DFT results

compound, space group, system, method, computed band gap [eV], lab value
rock-salt HfN, -, -, OFR2, 0.00, "band gap 0 eV (a metal, no gap)"
trigonal Sr2PI, P-3m1, on the lattice of Ba2PI, TPSS, 1.56, -
orthorhombic ZrGeO4, Cmmm, -0.75% uniaxial strain along [100], HSE06 hybrid DFT, 3.11, -
orthorhombic K2NaLiZn2S4, C222, -, HSE06 hybrid DFT, 3.23, -
half-Heusler ZrIrAs, F-43m, -, HSE12s, 1.22, -
tetragonal SrAg2Zn2, I4/mmm, -, HSE06 hybrid DFT, 0.00, -
Ag2CdSnSe2Te2, Fmm2, -, PBEsol+D3(BJ), 0.00, -
trigonal Tl2ZrF6, P-3m1, -, LDA (VWN), 4.78, -